Simulation summary

| crystal | space group | method | shear modulus [GPa] | Young's modulus [GPa] | Poisson ratio | density [g/cm³] | hydrostatic bulk modulus [GPa] | universal anisotropy index | experimental value |
|---|---|---|---|---|---|---|---|---|---|
| La$_2$Rh$_3$Ir | R$\bar{3}$m | r²SCAN | 51.1 | 138 | 0.35 | 11.5 | 156 | 0.53 | - |
| dhcp Al | P6$_3$/mmc | r²SCAN | 42.6 | 111 | 0.30 | 2.80 | 91.5 | 0.04 | Al (Fm-3m): shear modulus = 24.5 GPa (annealed), Young's modulus = 70 GPa (bulk), Poisson's ratio = 0.345 (293 K, isotropic aggregate), density = 2.7 g/cm³ (cast), bulk modulus = 70 GPa (typical value) |
| C$_{11}$H$_{11}$N$_5$O$_4$ | P$\bar{1}$ | r2SCAN+rVV10 | 6.0 | 16.0 | 0.34 | 1.61 | 13.2 | 14 | - |
| Sr8SbAs5 | I-4 | r2SCAN+rVV10 | 20.2 | 52.0 | 0.28 | 4.63 | 40.2 | 0.86 | - |
| Rh$_2$Al$_8$Si | C2/m | r²SCAN | 69.0 | 175 | 0.27 | 4.46 | 124 | 0.25 | - |
| Ti$_5$Au$_2$C$_3$ | R$\bar{3}$m | r²SCAN | 78.5 | 206 | 0.31 | 8.47 | 182 | 0.43 | - |
| Ca$_3$Ag$_2$Zn$_2$P$_4$ | P$\bar{3}$m1 | r²SCAN | 40.8 | 103 | 0.26 | 4.40 | 67.9 | 0.19 | - |
| Pd$_3$Ag$_2$ | R$\bar{3}$m | r²SCAN | 48.6 | 131 | 0.35 | 11.3 | 148 | 1.3 | - |
| HfZnGa$_6$ | P4/mmm | r²SCAN | 38.3 | 101 | 0.31 | 8.21 | 89.2 | 0.13 | - |
| TmCrTeO6 | P-31c | r2SCAN+U | 87.7 | 225 | 0.28 | 6.87 | 166 | 0.42 | - |
| Y6GaAs2Se3 | C2/m | r²SCAN | 48.2 | 119 | 0.24 | 5.55 | 75.4 | 0.75 | - |
| Sr$_2$Ag$_3$In$_2$ | Cmcm | r²SCAN | 18.8 | 49.8 | 0.33 | 6.49 | 47.9 | 0.80 | - |
| Ba$_8$Y$_3$Pt$_4$O$_{18}$ | Pm$\bar{3}$m | r²SCAN | 46.2 | 121 | 0.31 | 6.84 | 106 | 1.4 | - |
| Sr$_4$BiSbO | Cmcm | r2SCAN+rVV10 | 30.1 | 73.5 | 0.22 | 5.39 | 43.9 | 0.14 | - |
| ScNi$_4$In | F$\bar{4}$3m | r²SCAN | 70.6 | 185 | 0.31 | 8.21 | 164 | 0.20 | - |
| CaTaAsO6 | P-31c | r²SCAN | 58.5 | 151 | 0.29 | 5.81 | 105 | 1.1 | - |
| CaWSbO$_6$ | C2/c | r2SCAN+U | 41.8 | 111 | 0.33 | 6.09 | 91.5 | 2.0 | - |
| CoGe2 | Pnnm | r²SCAN | 60.7 | 154 | 0.27 | 7.33 | 106 | 1.8 | CoGe2 (face-centered orthorhombic): density = 7.5 g/cm³ |
| Mg$_2$SiO$_4$ | Cmc2$_1$ | r²SCAN | 103 | 261 | 0.27 | 3.85 | 190 | 1.7 | Mg2SiO4 (forsterite (α)): bulk modulus = 129 GPa (298 K, adiabatic); Mg2SiO4 (forsterite, Pnma): shear modulus = 81.8 GPa (298 K, resonance ultrasonic spectroscopy), Poisson's ratio = 0.247 (polycrystal, 298 K, nonporous synthetic aggregate), density = 3.2 g/cm³; Mg2SiO4 (orthorhombic, Pnma): Young's modulus = 201 GPa (293 K, polycrystal average from single-crystal data) |
| NaZnAs | P4/nmm | r²SCAN | 25.5 | 64.0 | 0.26 | 4.48 | 43.2 | 0.72 | - |
| Sc$_3$MgN | Pm$\bar{3}$m | r²SCAN | 63.2 | 155 | 0.23 | 3.13 | 96.4 | 0.68 | - |
| Mn$_3$CoRu$_2$As$_3$ | Amm2 | r²SCAN | 65.8 | 173 | 0.31 | 8.46 | 152 | 0.16 | - |
| La$_2$AgAl$_3$Ge$_4$ | P$\bar{4}$m2 | r²SCAN | 22.5 | 61.4 | 0.37 | 5.93 | 76.7 | 2.6 | - |
| ScGa$_3$N$_4$ | Cm | r²SCAN | 79.8 | 208 | 0.30 | 5.31 | 178 | 0.08 | - |